Calculated properties

CaSnAs2O8 (C2/m), cell parameters taken from CaSnP2O8
functional: PBEsol+D3(BJ)
calculated direct band gap: 2.993 eV

Bi2O3 (R-3c)
functional: PET-OMat-S (machine-learned potential)
remark: without LO-TO splitting
highest-frequency Γ mode without LO–TO splitting: 498 cm-1

In2BNP2 (Cm)
functional: MACE-MPA-0 (machine-learned potential)
remark: without LO-TO splitting
highest-frequency Γ mode without LO–TO splitting: 653 cm-1

ScAl2 (P63/mmc)
functional: r²SCAN
electronic DOS in a window of about ±0.4 eV centered on the Fermi energy: 0.552 states/eV per atom